{"formula": "NaTlSiO4", "sg": "Pnma", "xc": "r2SCAN", "⟨V_Bader⟩(Na) [Å3]": 8.1, "⟨V_Bader⟩(Tl) [Å3]": 16.2, "⟨V_Bader⟩(Si) [Å3]": 2.9, "⟨V_Bader⟩(O) [Å3]": 15.7}
{"formula": "La2MnIr3Si4", "sg": "P-4m2", "xc": "r2SCAN", "⟨V_Bader⟩(La) [Å3]": 19.7, "⟨V_Bader⟩(Mn) [Å3]": 13.1, "⟨V_Bader⟩(Ir) [Å3]": 24.0, "⟨V_Bader⟩(Si) [Å3]": 13.4}
{"formula": "C12H17NO4S", "sg": "P21", "xc": "r²SCAN+rVV10", "⟨V_Bader⟩(C) [Å3]": 9.0, "⟨V_Bader⟩(H) [Å3]": 5.4, "⟨V_Bader⟩(O) [Å3]": 16.7, "⟨V_Bader⟩(N) [Å3]": 12.5, "⟨V_Bader⟩(S) [Å3]": 30.0}
{"formula": "Mo3PdN", "sg": "Pm-3m", "xc": "r2SCAN", "⟨V_Bader⟩(Mo) [Å3]": 14.1, "⟨V_Bader⟩(Pd) [Å3]": 17.9, "⟨V_Bader⟩(N) [Å3]": 8.0}
{"formula": "ScB2C2", "sg": "Pbam", "xc": "r2SCAN", "⟨V_Bader⟩(Sc) [Å3]": 9.5, "⟨V_Bader⟩(B) [Å3]": 4.9, "⟨V_Bader⟩(C) [Å3]": 13.4}
{"formula": "Hf3Ni2Cu3", "sg": "P-62m", "xc": "r2SCAN", "⟨V_Bader⟩(Hf) [Å3]": 13.8, "⟨V_Bader⟩(Ni) [Å3]": 15.8, "⟨V_Bader⟩(Cu) [Å3]": 16.6}
{"formula": "Dy2Sb5", "sg": "P21/m", "xc": "r²SCAN+rVV10", "⟨V_Bader⟩(Dy) [Å3]": 17.8, "⟨V_Bader⟩(Sb) [Å3]": 32.1}
{"formula": "NaLi3Pa4O12", "sg": "Im-3", "xc": "r2SCAN", "⟨V_Bader⟩(Na) [Å3]": 9.3, "⟨V_Bader⟩(Li) [Å3]": 3.7, "⟨V_Bader⟩(Pa) [Å3]": 15.8, "⟨V_Bader⟩(O) [Å3]": 15.7}
{"formula": "La3Ir2CuIn3", "sg": "P-62m", "xc": "r2SCAN", "⟨V_Bader⟩(La) [Å3]": 21.6, "⟨V_Bader⟩(Ir) [Å3]": 27.8, "⟨V_Bader⟩(Cu) [Å3]": 18.4, "⟨V_Bader⟩(In) [Å3]": 23.1}
{"formula": "CaLuCuTe3", "sg": "P21/m", "xc": "r²SCAN+rVV10", "⟨V_Bader⟩(Ca) [Å3]": 15.0, "⟨V_Bader⟩(Lu) [Å3]": 15.4, "⟨V_Bader⟩(Cu) [Å3]": 15.1, "⟨V_Bader⟩(Te) [Å3]": 41.1}
{"formula": "MnS2", "sg": "Fd-3m", "xc": "r2SCAN", "⟨V_Bader⟩(Mn) [Å3]": 9.0, "⟨V_Bader⟩(S) [Å3]": 23.4}
{"formula": "Zr3Ni6Ga2", "sg": "Im-3m", "xc": "r2SCAN", "⟨V_Bader⟩(Zr) [Å3]": 15.8, "⟨V_Bader⟩(Ni) [Å3]": 12.8, "⟨V_Bader⟩(Ga) [Å3]": 15.4}
{"formula": "BaPdAg2In4", "sg": "R-3m", "xc": "r2SCAN", "⟨V_Bader⟩(Ba) [Å3]": 31.1, "⟨V_Bader⟩(Pd) [Å3]": 20.1, "⟨V_Bader⟩(Ag) [Å3]": 23.4, "⟨V_Bader⟩(In) [Å3]": 24.8}
{"formula": "Rb3GaCl6", "sg": "Cmc21", "xc": "r²SCAN+rVV10", "⟨V_Bader⟩(Rb) [Å3]": 28.3, "⟨V_Bader⟩(Ga) [Å3]": 10.8, "⟨V_Bader⟩(Cl) [Å3]": 35.1}
{"formula": "Rb2Li2ZrS4", "sg": "C2/m", "xc": "r2SCAN", "⟨V_Bader⟩(Rb) [Å3]": 27.1, "⟨V_Bader⟩(Li) [Å3]": 3.4, "⟨V_Bader⟩(Zr) [Å3]": 12.9, "⟨V_Bader⟩(S) [Å3]": 33.0}
{"formula": "Ba(O2)5", "sg": "P4/mmm", "xc": "r²SCAN+rVV10", "⟨V_Bader⟩(Ba) [Å3]": 25.3, "⟨V_Bader⟩(O) [Å3]": 14.7}
{"formula": "YAu2Ge", "sg": "Cmcm", "xc": "r2SCAN", "⟨V_Bader⟩(Y) [Å3]": 15.1, "⟨V_Bader⟩(Au) [Å3]": 23.4, "⟨V_Bader⟩(Ge) [Å3]": 17.4}
{"formula": "CePt2", "sg": "Fd-3m", "xc": "r2SCAN", "⟨V_Bader⟩(Ce) [Å3]": 18.9, "⟨V_Bader⟩(Pt) [Å3]": 19.8}
{"formula": "Sc4Rh3Pt", "sg": "R-3m", "xc": "r2SCAN", "⟨V_Bader⟩(Sc) [Å3]": 10.1, "⟨V_Bader⟩(Rh) [Å3]": 22.9, "⟨V_Bader⟩(Pt) [Å3]": 25.6}
{"formula": "Ca2Au3Ge2", "sg": "C2/m", "xc": "r2SCAN", "⟨V_Bader⟩(Ca) [Å3]": 13.7, "⟨V_Bader⟩(Au) [Å3]": 24.8, "⟨V_Bader⟩(Ge) [Å3]": 21.7}
{"formula": "Ca2ZrIr3", "sg": "P63/mmc", "xc": "r2SCAN", "⟨V_Bader⟩(Ca) [Å3]": 12.8, "⟨V_Bader⟩(Zr) [Å3]": 14.4, "⟨V_Bader⟩(Ir) [Å3]": 25.4}
{"formula": "Tl2BaSn2Se4", "sg": "C2/m", "xc": "r²SCAN+rVV10", "⟨V_Bader⟩(Tl) [Å3]": 31.4, "⟨V_Bader⟩(Ba) [Å3]": 27.3, "⟨V_Bader⟩(Sn) [Å3]": 24.4, "⟨V_Bader⟩(Se) [Å3]": 35.4}
{"formula": "CaLa2Co4Ga2", "sg": "C2/m", "xc": "r2SCAN", "⟨V_Bader⟩(Ca) [Å3]": 15.4, "⟨V_Bader⟩(La) [Å3]": 24.0, "⟨V_Bader⟩(Co) [Å3]": 18.7, "⟨V_Bader⟩(Ga) [Å3]": 20.6}
{"formula": "Sr3Pt2Ge4", "sg": "C2/m", "xc": "r2SCAN", "⟨V_Bader⟩(Sr) [Å3]": 19.4, "⟨V_Bader⟩(Pt) [Å3]": 28.2, "⟨V_Bader⟩(Ge) [Å3]": 24.8}
{"formula": "Mg2In6Bi", "sg": "C2/m", "xc": "r2SCAN", "⟨V_Bader⟩(Mg) [Å3]": 9.2, "⟨V_Bader⟩(In) [Å3]": 29.1, "⟨V_Bader⟩(Bi) [Å3]": 37.5}
{"formula": "MgRh4Ge6", "sg": "I-42m", "xc": "r2SCAN", "⟨V_Bader⟩(Mg) [Å3]": 6.7, "⟨V_Bader⟩(Rh) [Å3]": 19.0, "⟨V_Bader⟩(Ge) [Å3]": 17.5}
{"formula": "HfMnGe", "sg": "P-62m", "xc": "r2SCAN", "⟨V_Bader⟩(Hf) [Å3]": 14.9, "⟨V_Bader⟩(Mn) [Å3]": 13.9, "⟨V_Bader⟩(Ge) [Å3]": 20.9}
{"formula": "Rh5Ir2Pt", "sg": "I4/mmm", "xc": "r2SCAN", "⟨V_Bader⟩(Rh) [Å3]": 13.4, "⟨V_Bader⟩(Ir) [Å3]": 14.7, "⟨V_Bader⟩(Pt) [Å3]": 16.0}
{"formula": "C8H6Mn2O6S3", "sg": "P21/m", "xc": "r²SCAN+rVV10", "⟨V_Bader⟩(Mn) [Å3]": 9.1, "⟨V_Bader⟩(H) [Å3]": 6.4, "⟨V_Bader⟩(C) [Å3]": 10.3, "⟨V_Bader⟩(O) [Å3]": 19.5, "⟨V_Bader⟩(S) [Å3]": 23.1}
{"formula": "CsRb3Np2S6", "sg": "C2/m", "xc": "r²SCAN+rVV10", "⟨V_Bader⟩(Cs) [Å3]": 35.3, "⟨V_Bader⟩(Rb) [Å3]": 29.3, "⟨V_Bader⟩(Np) [Å3]": 20.0, "⟨V_Bader⟩(S) [Å3]": 34.0}
{"formula": "SrGdAgS3", "sg": "C2/m", "xc": "r2SCAN", "⟨V_Bader⟩(Ag) [Å3]": 20.7, "⟨V_Bader⟩(Sr) [Å3]": 19.0, "⟨V_Bader⟩(Gd) [Å3]": 16.5, "⟨V_Bader⟩(S) [Å3]": 28.5}
{"formula": "Ca3RuO6", "sg": "R-3", "xc": "r2SCAN", "⟨V_Bader⟩(Ca) [Å3]": 12.0, "⟨V_Bader⟩(Ru) [Å3]": 9.4, "⟨V_Bader⟩(O) [Å3]": 15.2}